We ran DFT-PBEsol on Li2Mg2CO in R3m and found that its cell parameter a is 3.668 Å, its cell parameter along the c axis is 17.45 Å, its density is 2.217 g cm⁻³ and its average nearest-neighbor distance is 2.150 Å.

When Cd5SSe2Te2 in R3m (under biaxial strain of -4.5% in the (0001) plane) is calculated with DFT-PBE, the cell parameter a is 4.265 Å, the cell parameter along the c axis is 56.83 Å, the density is 5.605 g cm⁻³, the average nearest-neighbor distance is 2.651 Å, the min. Se–1NN distance is 2.650 Å and the largest Se–ligand distance in the first coordination shell is 2.669 Å.